{"compound": "amorphous oxide with a metal composition of In:Ga:Zn = 1:2:1", "system": "O atom (bonded to 1 In and 2 Ga; 3.00 Å from the defect) at interstitial H (charge +1; as a hydroxyl; nearest metals Ga at 2.3 Å, Zn at 2.4 Å, Ga at 2.5 Å, Zn at 2.7 Å and Ga at 2.9 Å)", "method": "LAK on r²SCAN geometries", "remark": "such values missed their lab check; a learned potential made the glass", "¹⁷O C_Q [MHz]": 5.31}
{"compound": "reaction of adsorbed AlH(CH3)2Cl with adsorbed Ti(CH3)Cl2 to give adsorbed Ti(CH3)2Cl2 and adsorbed AlH(CH3)Cl on Al-terminated γ-TiAl(110)", "method": "harmonic transition-state theory on rev-vdW-DF2", "remark": "this method missed its lab check on barriers; a bond is so stretched that an adsorbate may be little more than its pieces; close to its periodic image, so may depend on the cell's size; a lower path, on which other bonds change too, may exist; the barrier may be far too high, as the path may not begin at the reactant's lowest pose; only an estimate, as no saddle converged", "log10 of the forward rate constant in s⁻¹ at 200 °C, per site at unit coverages": 4.9, "log10 of the forward rate constant in s⁻¹ at 300 °C, per site at unit coverages": 6.3, "log10 of the forward rate constant in s⁻¹ at 400 °C, per site at unit coverages": 7.3}
{"compound": "adsorbed ruthenium cluster of 6 atoms on clean NiAl(110)", "system": "minimum-energy piled-up or vertical arrangement", "method": "r²SCAN+rVV10", "remark": "its magnetic state differs between methods", "minimum intra-cluster Ru-Ru bond length [angstrom]": 2.47, "d_min(Al_surf) [angstrom]": 2.36, "Bader net charge on the supported cluster (positive = electron-deficient) [e]": -2.26, "cluster net spin magnetic moment from Hirshfeld analysis [μ_B]": 9.2, "E_adh, frozen free-cluster reference (positive = bound) [eV]": 13.58}
{"compound": "α-cristobalite SiO2(101) with 4.9 single silanols per nm²", "system": "band of the twist of CH2 bonded to C and N (mixed with the wag of CH2 bonded to C and N; the higher in wavenumber of 2 such; 2 modes per cell) at the reacting site after the step O-H* + Hf(NEtMe)4 → O-Hf(NEtMe)3* + HNEtMe, 1.6 nm² cell", "method": "r²SCAN+rVV10", "remark": "such values missed their lab check in r2SCAN+rVV10; the product may have lower forms", "harmonic vibrational frequency (intensity-weighted average) [cm-1]": 1331}
{"compound": "an isolated pair of neutral Ga and Te atoms", "system": "lowest electronic state found, classical scattering by the repulsive part of the potential, by centre-of-mass energy", "method": "scalar-relativistic CCSD(T)", "remark": "not checked against measurements", "elastic momentum-transfer cross section Q_m at 100 eV [Å²]": 4.55, "elastic momentum-transfer cross section Q_m at 300 eV [Å²]": 2.92}
{"compound": "substitutional Mo on the Ni site 3.8 Å below the Ni-terminated δ-Ni2Si(100) surface", "system": "unit cell with b < a < c", "method": "r²SCAN+rVV10 on rescaled rev-vdW-DF2 geometries", "remark": "the same calculation in rev-vdW-DF2 missed its lab check on pure metals; the clean slab may be magnetic", "Mo-for-Ni substitutional energy E_subst (reference states: pure solid Mo, pure ferromagnetic solid Ni) [eV]": 1.48}
{"compound": "Ir(CH2CHCH2)(CO)3* + O* -> Ir(CH2CHCH2)(CO)2* + CO2* on Ir (211)", "method": "r²SCAN+rVV10//rev-vdW-DF2", "remark": "this method puts whole depositions too far uphill", "surface reaction energy ΔE, each adsorbate in its own cell [eV]": -1.10}
{"compound": "hexagonal SiC (carborundum)", "space_group": "P63mc", "system": "substitutional Al on the Si site at the (6,2) double Shockley stacking fault on the (0001) plane, 4H polytype, Zhdanov notation read towards the Si face, charge state -1", "method": "r²SCAN (VASP)", "Bader charge of Al at the site nearest the fault plane [e]": 2.3, "minimum Al–C separation for the site nearest the fault plane [angstrom]": 1.970, "off-center displacement of Al at the site closest to the fault plane [angstrom]": 0.00, "aluminum Bader net charge away from the fault (bulk-like site) [e]": 2.3, "shortest Al–C bond length far from the fault [angstrom]": 1.972, "off-site shift Δr(Al) at a site remote from the fault [angstrom]": 0.00}